Formula, Case, Functional, Remark, E_ads before reaction (negative = bound) [eV], "Reaction energy ΔE, separated reactants → separated products [eV]", "Energy change from the separated reactants to the separated products, at the energetically preferred site found [eV]", "E_rxn with the gaseous product still adsorbed, relative to the separated reactants [eV]"
SiO2(101) surface (α-cristobalite) bearing 4.9 OH/nm² as single silanols, "reaction O-Co(C5H5)* + H2S → O-Co(SH)* + CpH (co-reactant's ligand exchange; following O-H* + CoCp2 → O-Co(C5H5)* + CpH; the grafted Co is bonded to one O and one OH of the surface), cell cross-section 1.63 nm² parallel to the surface", rev-vdW-DF2//r²SCAN+rVV10, not checked against measurements; its electronic state is in doubt; the reference surface isn't in its lowest form, -1.09, 0.67, 0.52, -0.84